DFT results

Compound & Space group & System & Method & Remark & Result \\
\hline
3R-stacked bilayer WSe$_{2}$ (AbA BcB) & - & sites lettered from the bottom, anions in capitals, in an applied vertical field D/ε0, positive upward, atoms held fixed, steps are vacuum above minus below, without the applied field's own drop & rev-vdW-DF2 & not checked against measurements & electrostatic potential step Δφ at 2 V/nm 2213.5 mV \\
bare RuAl (110) substrate & - & surface Ru atom (bonded to H, 6 Al and 4 Ru; level with the adsorbate-free surface's top heavy atom; one of 2 alike) beside reacted PH3 (split into HP (on Ru) and 2 × H (on Ru)), coverage 1.00 per nm² & RPBE ΔSCF on r²SCAN+rVV10 geometries & its lab check passed, but had no case like this; other products may be lower & Ru 3d5/2 binding energy shift relative to the substrate peak -0.06 eV \\
monoclinic zirconium(IV) oxide & P2$_{1}$/c & N interstitial defect (N$_{\mathrm{i}}$), charge +2, spin 1/2, about C1 symmetry, nucleus: Zr with 7 O at 2.02 to 2.26 Å and 1 N at 2.61 Å, 2.61 Å from the atom with the most spin & r²SCAN on HSE06 geometries & - & ⁹¹Zr quadrupole coupling constant C$_{Q}$ 39.1 MHz; N↑ − N↓ in the atom's Voronoi cell 0.002 electrons \\
GeSi3 & P-4m2 & Ag on Ge's site, an ordered alloy, with the pure elements as reservoirs & hybrid DFT (HSE06) & not checked against measurements & defect formation energy E^f for a mid-gap Fermi level 2.95 eV; most stable charge state with the Fermi level at midgap 0.00 e; defect formation energy at the valence band maximum (q = +1) 2.68 eV; defect formation energy at the valence band maximum (q = 0) 2.95 eV; defect formation energy at the valence band maximum (q = -1) 3.51 eV \\
Cu(acac)2 adsorbed on Al-terminated θ-CuAl2(001) & - & acac: acetylacetonate & rev-vdW-DF2 & a bond is so stretched that an adsorbate may be little more than its pieces & adsorbate Cu–O bond length 1.97 Å \\
W5 cluster adsorbed on clean alpha-Al$_{2}$O$_{3}$(0001) & - & lowest form found, unreacted with the surface & DFT (PBEsol) & the same calculation in r2SCAN+rVV10 missed its lab check & energy gain per atom on clustering of isolated adatoms (positive if clustering is favorable) 3.50 eV; energy cost of splitting off one atom as an isolated adatom 4.27 eV; formation energy per atom relative to the bulk metal 3.10 eV; binding energy per atom relative to free atoms (positive = bound) 6.05 eV; ΔE of fission into supported clusters of size 3 and 2 5.22 eV \\
amorphous SiO$_{2}$ with 4.1 OH groups per square nanometer & - & reaction O-H* + O-Hf(OH)3* → (O)2Hf(OH)2* + H2O (condensation; following O-H* + HfCl4 → O-HfCl3* + HCl and then O-HfCl3* + H2O → O-HfCl2(OH)* + HCl and then O-HfCl2(OH)* + H2O → O-HfCl(OH)2* + HCl and then O-HfCl(OH)2* + H2O → O-Hf(OH)3* + HCl; the grafted Hf is bonded to one O and one OH of the surface), 1.45 nm² cell & transition-state theory on r²SCAN+rVV10 & not checked against measurements; may be largely strain; one patch of a glass that a learned potential made; the products lie above the transition state & common logarithm of the reaction rate constant over the barrier (s⁻¹) at T = 100 °C 7.6; common logarithm of the reaction rate constant over the barrier (s⁻¹) at T = 200 °C 8.5; common logarithm of the reaction rate constant over the barrier (s⁻¹) at T = 300 °C 9.1; common logarithm of the reaction rate constant over the barrier (s⁻¹) at T = 400 °C 9.5 \\
gaseous BaS & - & name: barium monosulfide & ωB97M-V without VV10//ωB97X-D3(BJ) & not checked against measurements & orientationally averaged static electronic polarizability 12.5 Å^3 \\
elementary step CH$_{2}$OH* + * → HCHO* + H* on Ru(0001) & - & - & rev-vdW-DF2 & this method missed its lab check & forward activation barrier from the adsorbed reactant 0.71 eV \\
wurtzite-type GaN with lanthanum substituted on 8.33% of the cation sites & - & (0001) film at 0% biaxial strain, one quasi-random Ga44La4N48 cell, single domain & r²SCAN+rVV10 & not checked against measurements & e$_{33}$ 0.92 C/m²; e$_{31}$ -0.48 C/m²; e$_{15}$ -0.38 C/m²; effective thin-film piezoelectric coefficient e$_{31}$,f -0.77 C/m² \\
H interstitial in amorphous InGaZnO$_{4}$ (cooling rate 3 K/ps) & - & 168-atom sample no. 8, Fermi level at the conduction band minimum, against ½H2 & DD-PBE0 & a learned potential made the glass; not checked against measurements & formation energy at the most stable site in charge state +1 -0.56 eV; minimum E$_{form}$ over sites (q = -1, non-hydride structures omitted at q = -1) 0.24 eV \\
zincblende gallium monophosphide & F-43m & gallium–phosphorus divacancy (V$_{\mathrm{Ga}}$–V$_{\mathrm{P}}$), charge -1, spin 1/2, about Cs symmetry, nucleus: Ga with 4 P at 2.36 to 2.38 Å, 3.71 Å from the atom with the most spin, mean of 2 alike & r²SCAN on HSE06 geometries & this charge is never the stable one; the isotropic part lacks core polarization; in a test radical the isotropic part was over 25% off the all-electron value & ⁶⁹Ga isotropic hyperfine coupling 28.5 MHz; Ga-69 dipolar hyperfine constant A$_{dip}$ (A∥ = A$_{iso}$ + 2A_dip) 2.26 MHz \\